| formula | case | theory | remark | result |
|---|---|---|---|---|
| non-crystalline Ga-Zn oxide of metal composition Ga:Zn = 2:1 | 96 O atoms, quenched, defect-free, sample ID 5 | r2SCAN with semicore states | such values missed their lab check; a learned potential made the glass | average absolute nuclear quadrupole coupling constant C_Q of ¹⁷O across all sites 4.63 MHz; mean absolute ¹⁷O quadrupolar coupling constant C_Q over the 76 sites coordinated by 3 metal atoms 5.07 MHz; mean absolute ¹⁷O quadrupolar coupling constant C_Q over the 20 sites coordinated by 4 metal atoms 2.95 MHz |
| non-crystalline Ga-Zn oxide of metal composition Ga:Zn = 1:5 | 78 O atoms, quenched, defect-free, sample ID 3 | r2SCAN with semicore states | such values missed their lab check; a learned potential made the glass | average absolute nuclear quadrupole coupling constant C_Q of ¹⁷O across all sites 2.94 MHz; mean absolute ¹⁷O quadrupolar coupling constant C_Q over the 16 sites coordinated by 3 metal atoms 4.58 MHz; mean absolute ¹⁷O quadrupolar coupling constant C_Q over the 60 sites coordinated by 4 metal atoms 2.51 MHz |
| amorphous indium gallium zinc oxide with an atomic ratio of In:Ga:Zn = 10:1:1 | 105 O atoms, quenched, defect-free, sample ID 5 | r2SCAN with semicore states | such values missed their lab check; a learned potential made the glass | average absolute nuclear quadrupole coupling constant C_Q of ¹⁷O across all sites 3.31 MHz; mean absolute ¹⁷O quadrupolar coupling constant C_Q over the 40 sites coordinated by 3 metal atoms 4.48 MHz; mean absolute ¹⁷O quadrupolar coupling constant C_Q over the 64 sites coordinated by 4 metal atoms 2.59 MHz |